wurtzite GaN with Mg on 2.08% of the cation sites and O on 2.08% of the anion sites, stress-free, one quasi-random Ga47MgN47O cell
functional: DFT (LDA)
remark: not checked against measurements
electromechanical coupling factor kt²: 1.8 %

zinc- and hafnium-codoped wurtzite AlN, with 16.7% and 16.7% of cation sites occupied, respectively, (0001)-oriented film at +2% biaxial strain, single Al₃₂Zn₈Hf₈N₄₈ special quasirandom structure
functional: DFT (LDA)
remark: the same calculation in r2SCAN+rVV10 missed its lab check
electromechanical coupling factor kt²: 24.6 %

wz-Ga₀.₇₅Sc₀.₂₅N with a cation-site La concentration of 16.7%, cell and ions relaxed to zero stress, single Ga₂₈Sc₁₂La₈N₄₈ SQS cell
functional: DFT (LDA)
remark: not checked against measurements
electromechanical coupling factor kt²: 9.5 %

wurtzite GaN with Ca on 12.5% of the cation sites and Sn on 12.5% of the cation sites, stress-free, one quasi-random Ga36Ca6Sn6N48 cell
functional: DFT (LDA)
remark: not checked against measurements
electromechanical coupling factor kt²: 4.0 %

wurtzite Al0.67Sc0.33N with La on 8.33% of the cation sites, (0001) film at -3% biaxial strain, one quasi-random Al28Sc16La4N48 cell
functional: DFT-PBEsol
remark: the same calculation in r2SCAN+rVV10 missed its lab check
electromechanical coupling factor kt²: 9.7 %

wurtzite GaN with Ge on 12.5% of the cation sites and compensating vacancies on 4.17% of the cation sites, stress-free, one quasi-random Ga40Ge6N48 cell
functional: r2SCAN+rVV10
remark: not checked against measurements
electromechanical coupling factor kt²: 1.8 %

wurtzite-type AlN with scandium on 16.7% of the cation sites, segregated to every second (0001) plane, Al₄₀Sc₈N₄₈ periodic cell, no epitaxial constraint, relaxed lattice
functional: DFT-PBEsol
remark: the same calculation in r2SCAN+rVV10 missed its lab check
electromechanical coupling factor kt²: 11.8 %

wz-Al₀.₇₅Sc₀.₂₅N with a cation-site Ga concentration of 16.7%, (0001)-oriented film at +3% biaxial strain, single Al₂₈Sc₁₂Ga₈N₄₈ special quasirandom structure
functional: r2SCAN+rVV10
remark: this method missed its lab check
electromechanical coupling factor kt²: 25.7 %

wurtzite GaN with Zn on 12.5% of the cation sites and Hf on 12.5% of the cation sites, stress-free, one quasi-random Ga36Zn6Hf6N48 cell
functional: DFT-PBEsol
remark: not checked against measurements
electromechanical coupling factor kt²: 5.7 %

wz-Al₀.₆₇Sc₀.₃₃N with a cation-site Y concentration of 8.33%, cell and ions relaxed to zero stress, single Al₂₈Sc₁₆Y₄N₄₈ SQS cell
functional: r2SCAN+rVV10
remark: this method missed its lab check
electromechanical coupling factor kt²: 21.9 %

wurtzite Zn0.67Mg0.33O with Ce on 4.17% of the cation sites and compensating vacancies on 4.17% of the cation sites, stress-free, one quasi-random Zn28Mg16Ce2O48 cell
functional: DFT-PBEsol
remark: not checked against measurements
electromechanical coupling factor kt²: 10.6 %

magnesium- and hafnium-codoped wurtzite AlN, with 25% and 25% of cation sites occupied, respectively, cell and ions relaxed to zero stress, single Al₂₄Mg₁₂Hf₁₂N₄₈ SQS cell
functional: DFT-r2SCAN
remark: the same calculation in r2SCAN+rVV10 missed its lab check
electromechanical coupling factor kt²: 32.5 %

beryllium- and silicon-codoped wurtzite AlN, with 16.7% and 16.7% of cation sites occupied, respectively, cell and ions relaxed to zero stress, single Al₃₂Be₈Si₈N₄₈ SQS cell
functional: DFT-PBEsol
remark: the same calculation in r2SCAN+rVV10 missed its lab check
electromechanical coupling factor kt²: 5.5 %

wz-GaN with a cation-site Sc concentration of 25%, cell and ions relaxed to zero stress, single Ga₃₆Sc₁₂N₄₈ SQS cell
functional: DFT (LDA)
remark: not checked against measurements
electromechanical coupling factor kt²: 7.5 %

anion-substituted WZ Zn₀.₆₇Mg₀.₃₃O ([S] = 4.17% of anions), cell and ions relaxed to zero stress, single Zn₃₂Mg₁₆O₄₆S₂ SQS cell
functional: r2SCAN+rVV10
remark: not checked against measurements
electromechanical coupling factor kt²: 12.9 %

anion-substituted WZ ZnO ([Se] = 2.08% of anions), Zn₄₈O₄₇Se periodic cell, no epitaxial constraint, relaxed lattice
functional: DFT (LDA)
remark: not checked against measurements
electromechanical coupling factor kt²: 7.3 %

zinc- and titanium-codoped wurtzite AlN, with 25% and 25% of cation sites occupied, respectively, cell and ions relaxed to zero stress, single Al₂₄Zn₁₂Ti₁₂N₄₈ SQS cell
functional: DFT-PBEsol
remark: the same calculation in r2SCAN+rVV10 missed its lab check
electromechanical coupling factor kt²: 8.1 %

wurtzite GaN with Mg on 8.33% of the cation sites and Si on 8.33% of the cation sites, stress-free, one quasi-random Ga40Mg4Si4N48 cell
functional: DFT-PBEsol
remark: not checked against measurements
electromechanical coupling factor kt²: 1.7 %

wz-AlN with a cation-site Sb concentration of 16.7%, cell and ions relaxed to zero stress, single Al₄₀Sb₈N₄₈ SQS cell
functional: r2SCAN+rVV10
remark: this method missed its lab check
electromechanical coupling factor kt²: 1.5 %

wz-AlN with a cation-site Sc concentration of 50%, (0001)-oriented film at -2% biaxial strain, single Al₂₄Sc₂₄N₄₈ special quasirandom structure
functional: r2SCAN+rVV10
remark: this method missed its lab check
electromechanical coupling factor kt²: 27.9 %

wurtzite GaN with Li on 12.5% of the cation sites and Ti on 25% of the cation sites, stress-free, one quasi-random Ga30Ti12Li6N48 cell
functional: r2SCAN+rVV10
remark: not checked against measurements; functionals disagree widely
electromechanical coupling factor kt²: 5.3 %

Sc-doped wurtzite GaN with Sc on 50% of cation sites, filling adjacent (0001) planes one after another, Ga₂₄Sc₂₄N₄₈ periodic cell, no epitaxial constraint, relaxed lattice
functional: DFT (LDA)
remark: not checked against measurements
electromechanical coupling factor kt²: 5.7 %

wurtzite Al0.83Sc0.17N with La on 8.33% of the cation sites, stress-free, one quasi-random Al36Sc8La4N48 cell
functional: r2SCAN+rVV10
remark: this method missed its lab check
electromechanical coupling factor kt²: 12.1 %

zinc- and silicon-codoped wurtzite AlN, with 12.5% and 12.5% of cation sites occupied, respectively, cell and ions relaxed to zero stress, single Al₃₆Zn₆Si₆N₄₈ SQS cell
functional: DFT-PBEsol
remark: the same calculation in r2SCAN+rVV10 missed its lab check
electromechanical coupling factor kt²: 5.3 %